Calculated properties

N2 as a molecular interstitial in a low-density model of amorphous InGaZnO4 at 5.24 g/cm³, average over sites adjacent to voids by HSE06 (relaxed in HSE06) + transition-state theory with r²SCAN prefactors (remark: a learned potential made the glass; not checked against measurements; a lower hop is often missed; one hop doesn't show how mobile it is) -> log10 k for the minimum-barrier hop of N2 to a new site (k in s⁻¹), q = 0, at 100 °C -13.2, log10 k for the minimum-barrier hop of N2 to a new site (k in s⁻¹), q = 0, at 250 °C -6.1, log10 k for the minimum-barrier hop of N2 to a new site (k in s⁻¹), q = 0, at 400 °C -2.1